Simulation summary

formula, space group, system, method, remark, result
tetragonal GeO2, -, "N on the O site (NO), uncharged, spin moment 1 μ_B per defect, 1e20 defects per cm³", r²SCAN + T-matrix and Boltzmann transport, this method missed its lab check; leaves out scattering by the defect's spin or reorientation, in-plane (⊥ c) lattice thermal conductivity at room temperature 43.6 W/m·K; lattice thermal conductivity along the c axis at room temperature 69.3 W/m·K
cubic diamond (C), -, "Cl on a lattice site (ClC), defect charge +1, carrier-phonon scattering not included", PBEsol (partly with r²SCAN force constants) + T-matrix and Boltzmann transport, "the same calculation in r2SCAN missed its lab check on dopants that give free carriers; rough, as it's largely extrapolated to long waves; from a small supercell, whose images affect the defect strongly; the force constants are rough", κ_lat(300 K) at a defect concentration of 1×10²¹ cm⁻³ 143 W/m·K
wurtzite AlN, -, "Ir on the Al site (IrAl), +2 charge state, 1 × 10²⁰ defects per cm³, excluding scattering by free carriers, isotropic average", HSE06 (partly with r²SCAN force constants) + T-matrix and Boltzmann transport, "the same calculation in r2SCAN missed its lab check on dopants that give free carriers; from a small supercell, whose images affect the defect strongly", phonon thermal conductivity at room temperature with the defect's mass mismatch but unchanged force constants 120 W/m·K
4H-SiC, P63mc, "Ga on Si's site, 4H polytype, hexagonal (h) Si site, charge -1, no free-carrier scattering, 1e20 defects/cm³", PBEsol (partly with r²SCAN force constants) + T-matrix and Boltzmann transport, "the same calculation in r2SCAN missed its lab check on dopants that give free carriers; the defect's scattering is probably a little low; from a small supercell, whose images affect the defect strongly", in-plane (⊥ c) lattice thermal conductivity at room temperature 212 W/m·K; lattice thermal conductivity along the c axis at room temperature 188 W/m·K
β-Ga2O3, #12, "Hf on the Ga site (HfGa), octahedrally coordinated Ga site, q = +1, defect density 1e20 cm⁻³, without phonon-carrier scattering, orientation-averaged", HSE06 (partly with r²SCAN force constants) + T-matrix and Boltzmann transport, the same calculation in r2SCAN missed its lab check on dopants that give free carriers; the defect's scattering is probably a little low, "κ_L (300 K, defect IFC perturbation only) 15.2 W/m·K"
α-Al2O3, -, "Bi on Al's site, neutral, 1e20 defects/cm³", PBEsol (partly with r²SCAN force constants) + T-matrix and Boltzmann transport, the same calculation in r2SCAN missed its lab check; may not be converged in the phonon mesh, in-plane (⊥ c) lattice thermal conductivity at room temperature 22.8 W/m·K; lattice thermal conductivity along the c axis at room temperature 23.3 W/m·K
alpha-GaN, -, "Fe on the Ga site (FeGa), charge state 0, 5 unpaired spins, defect concentration 1e20 cm⁻³, isotropic average", r²SCAN + T-matrix and Boltzmann transport, this method missed its lab check; leaves out scattering by the defect's spin or reorientation, "phonon thermal conductivity at room temperature with the defect's mass mismatch but unchanged force constants 222 W/m·K; κ_L (300 K, defect IFC perturbation only) 218 W/m·K"
zincblende AsGa, #216, "Cd on the Ga site (CdGa), q = -1, defect density 1×10²⁰ cm⁻³, without phonon-carrier scattering", r²SCAN + T-matrix and Boltzmann transport, this method missed its lab check on dopants that give free carriers; the defect's scattering is probably a little low, "κ_L (300 K, defect IFC perturbation only) 31.2 W/m·K"
zincblende AlAs, #216, "Ge on the Al site (GeAl), q = +1, defect density 1×10²⁰ cm⁻³, without phonon-carrier scattering", HSE06 (partly with r²SCAN force constants) + T-matrix and Boltzmann transport, the same calculation in r2SCAN missed its lab check on dopants that give free carriers; the defect's scattering is probably a little low, "κ_L (300 K, defect IFC perturbation only) 80.8 W/m·K"
diamond-cubic Ge, Fd-3m, "P on Ge's site, charge +1, no free-carrier scattering", PBEsol (partly with r²SCAN force constants) + T-matrix and Boltzmann transport, the same calculation in r2SCAN missed its lab check on dopants that give free carriers; the host's gap nearly or wholly closes in this functional, "lattice thermal conductivity at room temperature for a defect concentration of 1 × 10¹⁷ cm⁻³ 49.9 W/m·K; κ_L at room temperature with 1 × 10¹⁸ defects/cm³ 49.8 W/m·K; lattice heat conductivity for 1 × 10¹⁹ defects per cubic centimeter at room temperature 49.2 W/m·K; k_ph (300 K, defect conc. 1e20 cm⁻³) 44.4 W/m·K; κ_lat(300 K) at a defect concentration of 1×10²¹ cm⁻³ 30.1 W/m·K"
B1 MgO, -, "Au on the Mg site (AuMg), charge state +1, 2 unpaired electrons, free-carrier scattering neglected, defect concentration 1 × 10²⁰ cm⁻³", r²SCAN + T-matrix and Boltzmann transport, this method missed its lab check on dopants that give free carriers; the defect's scattering is probably a little low; leaves out scattering by the defect's spin or reorientation, "κ_L (300 K, defect IFC perturbation only) 48.2 W/m·K"
cubic AsB, -, "Al on the B site (AlB), 1 × 10²⁰ neutral defects per cubic centimeter", r²SCAN + T-matrix and Boltzmann transport, this method missed its lab check, "phonon thermal conductivity at room temperature with the defect's mass mismatch but unchanged force constants 895 W/m·K; κ_L (300 K, defect IFC perturbation only) 201 W/m·K"
monoclinic HfO2, -, "N on the O site (NO), three-coordinate oxygen site, charge state -1, without electron-phonon scattering, orientationally averaged", HSE06 (partly with r²SCAN force constants) + T-matrix and Boltzmann transport, the same calculation in r2SCAN missed its lab check on dopants that give free carriers; the defect's scattering is probably a little low; the host's anharmonic force constants fit less well than usual, "lattice thermal conductivity at room temperature for a defect concentration of 1 × 10¹⁷ cm⁻³ 13.1 W/m·K; κ_L at room temperature with 1 × 10¹⁸ defects/cm³ 13.1 W/m·K; lattice heat conductivity for 1 × 10¹⁹ defects per cubic centimeter at room temperature 13.0 W/m·K; k_ph (300 K, defect conc. 1e20 cm⁻³) 12.7 W/m·K; κ_lat(300 K) at a defect concentration of 1×10²¹ cm⁻³ 10.6 W/m·K"
wurtzite BeO, -, "Li on the Be site (LiBe), q = -1, defect density 1×10²⁰ cm⁻³, without phonon-carrier scattering", HSE06 (partly with r²SCAN force constants) + T-matrix and Boltzmann transport, the same calculation in r2SCAN missed its lab check on dopants that give free carriers; the defect's scattering is probably a little low, in-plane (⊥ c) lattice thermal conductivity at room temperature 248 W/m·K; lattice thermal conductivity along the c axis at room temperature 253 W/m·K
rutile O2Sn, #136, "H on the O site (HO), q = +1, defect density 1×10²⁰ cm⁻³, without phonon-carrier scattering", PBEsol (partly with r²SCAN force constants) + T-matrix and Boltzmann transport, "the same calculation in r2SCAN missed its lab check on dopants that give free carriers; the defect's scattering is probably a little low; rough, as a distortion around the defect is nearly unstable", in-plane (⊥ c) lattice thermal conductivity at room temperature 22.7 W/m·K; lattice thermal conductivity along the c axis at room temperature 33.7 W/m·K
BN, F-43m, "interstitial Mg, charge +2, no free-carrier scattering, 1e20 defects/cm³", PBEsol (partly with r²SCAN force constants) + T-matrix and Boltzmann transport, "the same calculation in r2SCAN missed its lab check on dopants that give free carriers; the defect's scattering is probably a little low; from a small supercell, whose images affect the defect strongly", LTC at room temperature with the defect modelled as massless and altering only the interatomic force constants 336 W/m·K
diamond cubic Si, #227, "O on a lattice site (OSi), spin-1/2 defect with net charge -1, off-site O in a vacancy-interstitial-type geometry, free-carrier scattering omitted", r²SCAN + T-matrix and Boltzmann transport, "this method missed its lab check on dopants that give free carriers; leaves out scattering by the defect's spin or reorientation; rough, as it's largely extrapolated to long waves", κ_lat(300 K) at a defect concentration of 1×10²¹ cm⁻³ 21.9 W/m·K
bixbyite In2O3, #206, "Fe interstitial (Fe_i), defect charge +3, spin moment 5 μ_B, phonon-electron scattering not included", HSE06 (partly with r²SCAN force constants) + T-matrix and Boltzmann transport, "the same calculation in r2SCAN missed its lab check on dopants that give free carriers; the defect's scattering is probably a little low; leaves out scattering by the defect's spin or reorientation; rough, as it's largely extrapolated to long waves", κ_lat(300 K) at a defect concentration of 1×10²¹ cm⁻³ 3.08 W/m·K
GaInO4Zn, #160, "Sc on the Zn site (ScZn), orientationally averaged, ordered configuration, 1×10²⁰ cm⁻³ defects in the +1 charge state, without scattering by free carriers", HSE06 (partly with r²SCAN force constants) + T-matrix and Boltzmann transport, "the same calculation in r2SCAN missed its lab check on dopants that give free carriers; the defect's scattering is probably a little low; the real, disordered material conducts heat much less well", "κ_L (300 K, defect IFC perturbation only) 24.6 W/m·K"
zincblende BP, #216, "As on the B site (AsB), uncharged", HSE06 (partly with r²SCAN force constants) + T-matrix and Boltzmann transport, "the same calculation in r2SCAN missed its lab check; rough, as its electronic state depends on the k-points; the force constants are rough", "lattice thermal conductivity at room temperature for a defect concentration of 1 × 10¹⁷ cm⁻³ 529 W/m·K; κ_L at room temperature with 1 × 10¹⁸ defects/cm³ 491 W/m·K; lattice heat conductivity for 1 × 10¹⁹ defects per cubic centimeter at room temperature 353 W/m·K; k_ph (300 K, defect conc. 1e20 cm⁻³) 145 W/m·K"
zincblende GeSi, #216, "Ta on the Ge site (TaGe), ordered cell, 1 × 10²⁰ defects per cm³, each with charge -1 and 2 unpaired electrons, no phonon scattering by free carriers", r²SCAN + T-matrix and Boltzmann transport, "this method missed its lab check on dopants that give free carriers; leaves out scattering by the defect's spin or reorientation; the real, disordered material conducts heat much less well", "phonon thermal conductivity at room temperature with the defect's mass mismatch but unchanged force constants 49.6 W/m·K; κ_L (300 K, defect IFC perturbation only) 54.4 W/m·K"
β-Si3N4, P63/m, "Fe on Si's site, charge -1, 5 unpaired electrons, no free-carrier scattering, 1e20 defects/cm³, averaged over directions", HSE06 (partly with r²SCAN force constants) + T-matrix and Boltzmann transport, the same calculation in r2SCAN missed its lab check on dopants that give free carriers; the defect's scattering is probably a little low; leaves out scattering by the defect's spin or reorientation; this method makes the pure crystal's conductivity far too high, lattice thermal conductivity κ_L at room temperature for a boundary mean free path of 20 nm 17.7 W/m·K; lattice thermal conductivity κ_L at room temperature for a boundary mean free path of 100 nm 33.6 W/m·K; lattice thermal conductivity κ_L at room temperature for a boundary mean free path of 1000 nm 59.3 W/m·K